Simulation summary

Formula	System	Method	Remark	log10 of the Cu(111)/SiO2 uptake rate ratio at 150 °C	log10 of the Cu(111)/SiO2 uptake rate ratio at 250 °C	log10 of the Cu(111)/SiO2 uptake rate ratio at 350 °C
Cu(111) (clean) vs. a-SiO2 (4.1 OH nm⁻²)	initial uptake of bis(1-dimethylamino-2-propoxo)copper with no inhibitor, precursor supplied at 10 Pa	transition-state theory on r2SCAN+rVV10 (no better than guessing on published processes)	this method missed its lab check on sticking probabilities; first steps on ideal surfaces, not a film's selectivity; one patch of a glass that a learned potential made; the slab has a lower form; this approach missed its lab check on selectivity; uptake on Cu(111) may be too high	0.0	0.0	0.0